Computed values

- Ca2NpMoO6 in P21/c: r2SCAN+U density of states effective mass for electrons 10 m₀, effective density of states at the conduction band edge at 300 K 8.4e+20 per cm³, splitting between the lowest CB and the next like-spin CB 0.00 eV, separation between the spin-up and spin-down conduction band minima 0.48 eV, effective mass of a hole (m*_h) 10 m₀, density of states effective mass of holes 4.1 m₀
- Rb2ZnNiF6 in Fm-3m: r2SCAN+U density of states effective mass for electrons 4.3 m₀, effective density of states at the conduction band edge at 300 K 2.2e+20 per cm³, splitting between the lowest CB and the next like-spin CB 0.21 eV, effective mass of a hole (m*_h) 1.2 m₀, density of states effective mass of holes 2.6 m₀, effective density of states for holes at T = 300 K 1.1e+20 per cm³
- Sr2SiSe4 in Pnma: r2SCAN+rVV10 density of states effective mass for electrons 1.8 m₀, effective density of states at the conduction band edge at 300 K 6.3e+19 per cm³, energy separation to the next conduction band 0.00 eV, effective mass of a hole (m*_h) 1.5 m₀, density of states effective mass of holes 2.5 m₀, effective density of states for holes at T = 300 K 9.8e+19 per cm³
- MnCr2WO8 in Cmmm: r2SCAN+U density of states effective mass for electrons 1.7 m₀, effective density of states at the conduction band edge at 300 K 5.6e+19 per cm³, splitting between the lowest CB and the next like-spin CB 0.15 eV, effective mass of a hole (m*_h) 4.3 m₀, density of states effective mass of holes 6.3 m₀, effective density of states for holes at T = 300 K 3.9e+20 per cm³
- Tl6O2Se in P31m: r2SCAN+rVV10 density of states effective mass for electrons 0.36 m₀, effective density of states at the conduction band edge at 300 K 5.4e+18 per cm³, energy separation to the next conduction band 0.32 eV, effective mass of a hole (m*_h) 0.42 m₀, density of states effective mass of holes 1.1 m₀, effective density of states for holes at T = 300 K 2.8e+19 per cm³
- CoVAsO6 in P-31c: r2SCAN+U density of states effective mass for electrons 1.8 m₀, effective density of states at the conduction band edge at 300 K 6.2e+19 per cm³, splitting between the lowest CB and the next like-spin CB 0.04 eV, effective mass of a hole (m*_h) 5.2 m₀, density of states effective mass of holes 9.5 m₀, effective density of states for holes at T = 300 K 7.4e+20 per cm³
- CaPtNpO6 in P-31c: DFT-r2SCAN density of states effective mass for electrons 7.6 m₀, effective density of states at the conduction band edge at 300 K 5.3e+20 per cm³, splitting between the lowest CB and the next like-spin CB 0.00 eV, separation between the spin-up and spin-down conduction band minima 0.09 eV, effective mass of a hole (m*_h) 2.7 m₀, density of states effective mass of holes 3.1 m₀
- Sn4O(PO4)2 in P2_1/c: DFT-r2SCAN density of states effective mass for electrons 3.1 m₀, effective density of states at the conduction band edge at 300 K 1.4e+20 per cm³, energy separation to the next conduction band 0.00 eV, effective mass of a hole (m*_h) 3.1 m₀, density of states effective mass of holes 4.8 m₀, effective density of states for holes at T = 300 K 2.6e+20 per cm³
- GaCrS3 in Pnma: DFT-r2SCAN density of states effective mass for electrons 8.3 m₀, effective density of states at the conduction band edge at 300 K 6e+20 per cm³, splitting between the lowest CB and the next like-spin CB 0.00 eV, effective mass of a hole (m*_h) 2.4 m₀, density of states effective mass of holes 5.3 m₀, effective density of states for holes at T = 300 K 3.1e+20 per cm³
- C30H34 in P-1: r2SCAN+rVV10 density of states effective mass for electrons 3.7 m₀, effective density of states at the conduction band edge at 300 K 1.8e+20 per cm³, energy separation to the next conduction band 1.54 eV, effective mass of a hole (m*_h) 2.6 m₀, density of states effective mass of holes 5.7 m₀, effective density of states for holes at T = 300 K 3.4e+20 per cm³
- CsMgTiBr6 in C2: r2SCAN+U+rVV10 density of states effective mass for electrons 7.9 m₀, effective density of states at the conduction band edge at 300 K 5.6e+20 per cm³, splitting between the lowest CB and the next like-spin CB 0.05 eV, separation between the spin-up and spin-down conduction band minima 0.67 eV, effective mass of a hole (m*_h) 8.1 m₀, density of states effective mass of holes 7.2 m₀
- Na2NiPtO4 in P2/m: r2SCAN+U density of states effective mass for electrons 3.1 m₀, effective density of states at the conduction band edge at 300 K 1.4e+20 per cm³, splitting between the lowest CB and the next like-spin CB 0.17 eV, effective mass of a hole (m*_h) 2.4 m₀, density of states effective mass of holes 5.7 m₀, effective density of states for holes at T = 300 K 3.4e+20 per cm³
- lutetium oxycarbonate in Cmcm: DFT-r2SCAN density of states effective mass for electrons 2.1 m₀, effective density of states at the conduction band edge at 300 K 7.4e+19 per cm³, energy separation to the next conduction band 0.00 eV, effective mass of a hole (m*_h) 1.9 m₀, density of states effective mass of holes 3.3 m₀, effective density of states for holes at T = 300 K 1.5e+20 per cm³
- BaMg2As2 in I4/mmm: r2SCAN+rVV10 density of states effective mass for electrons 0.31 m₀, effective density of states at the conduction band edge at 300 K 4.4e+18 per cm³, energy separation to the next conduction band 0.10 eV, effective mass of a hole (m*_h) 0.54 m₀, density of states effective mass of holes 1.6 m₀, effective density of states for holes at T = 300 K 5.1e+19 per cm³
- K4MgW3O12 in P-1: DFT-r2SCAN density of states effective mass for electrons 1.0 m₀, effective density of states at the conduction band edge at 300 K 2.5e+19 per cm³, energy separation to the next conduction band 0.08 eV, effective mass of a hole (m*_h) 42 m₀, density of states effective mass of holes 18 m₀, effective density of states for holes at T = 300 K 2e+21 per cm³
- K3Na2LiTeO6 in Cc: DFT-r2SCAN density of states effective mass for electrons 0.47 m₀, effective density of states at the conduction band edge at 300 K 8e+18 per cm³, energy separation to the next conduction band 1.44 eV, effective mass of a hole (m*_h) 9.7 m₀, density of states effective mass of holes 10 m₀, effective density of states for holes at T = 300 K 7.9e+20 per cm³